First-principles data

According to DFT-r2SCAN, the CaRh₅P₃ (110) surface (space group #63) has a work function of 4.48 eV. According to DFT-r2SCAN, the CoAlGe (212) surface (space group #62) has a work function of 4.58 eV. At the DFT-r2SCAN level, the Au₂ZrAl (121) surface (space group #59) shows a work function of 4.43 eV. According to DFT-r2SCAN, the TiAuAl (0001) surface (space group #194) has a work function of 3.59 eV. According to r2SCAN+rVV10, the LaSnBi (151) surface (space group #63) has a work function of 3.71 eV. According to DFT-r2SCAN, the Eu₂ZnGe₃ (101̄4) surface (space group #194) has a work function of 3.69 eV. At the DFT-r2SCAN level, a (111) slab of cementite (Fe₃C) shows a work function of 4.17 eV. At the DFT-r2SCAN level, the SrRuSi (001) surface (space group #129) shows a work function of 2.62 eV. According to DFT-r2SCAN, the Y₃Zr₂N₄ (312̄) surface (space group #12) has a work function of 2.71 eV. According to DFT-r2SCAN, the (101) surface of LaCoSb2 (space group P4/nmm) has a work function of 4.28 eV. At the DFT-r2SCAN level, the Ce₂Rh₄Pt₂B (111) surface (space group #123) shows a work function of 3.70 eV. At the DFT-r2SCAN level, the (150) surface of LaPt2Si (space group Cmcm) shows a work function of 3.63 eV. According to DFT-r2SCAN, the ThCo₂H₆ (0001) surface (space group #191) has a work function of 2.04 eV. According to DFT-r2SCAN, the (101) surface of LaPtCuGe2 (space group P4/nmm) has a work function of 3.10 eV. According to DFT-r2SCAN, the V₂Cr₂C₃ (023) surface (space group #63) has a work function of 4.06 eV. According to DFT-r2SCAN, the Sc₂Pt (201) surface (space group #62) has a work function of 3.08 eV. According to DFT-r2SCAN, the (51-1) surface of PtIn (space group C2/m) has a work function of 4.58 eV. According to DFT-r2SCAN, the (21-32) surface of Zr5Al3N (space group P63/mcm) has a work function of 3.50 eV. At the DFT-r2SCAN level, the TiAu₄ (110) surface (space group #87) shows a work function of 4.98 eV. According to DFT-r2SCAN, the Sc₃Ag₄Al₄ (107) surface (space group #71) has a work function of 3.95 eV. According to r2SCAN+rVV10, the Rb₆Au₂Se (001) surface (space group #71) has a work function of 2.27 eV. According to DFT-r2SCAN, the (211) surface of NaAu3O4 (space group Pm-3n) has a work function of 5.69 eV. According to DFT-r2SCAN, the FeCuAl (102) surface (space group #129) has a work function of 4.39 eV. At the DFT-r2SCAN level, the Hf₃ZrC₂ (0001) surface (space group #166) shows a work function of 4.58 eV. At the DFT-r2SCAN level, the GdMgSn (112) surface (space group #139) shows a work function of 4.06 eV. According to DFT-r2SCAN, the V₇W₂Mo₂ (111) surface (space group #12) has a work function of 4.19 eV. According to DFT-r2SCAN, the (131) surface of HfZr2C2 (space group C2/c) has a work function of 3.50 eV. At the DFT-r2SCAN level, the Ba₁₀Cu₅O₁₇ (001) surface (space group #71) shows a work function of 2.40 eV. According to DFT-r2SCAN, the ZrTi₃ (112̄0) surface (space group #194) has a work function of 3.41 eV. At the DFT-r2SCAN level, the Fe₂Pt (311) surface (space group #227) shows a work function of 4.47 eV. At the DFT-r2SCAN level, the β-Ti₃Au (110) surface shows a work function of 3.93 eV. According to DFT-r2SCAN, the V₃Cr₂B₆ (101) surface (space group #65) (without spin polarization) has a work function of 4.81 eV.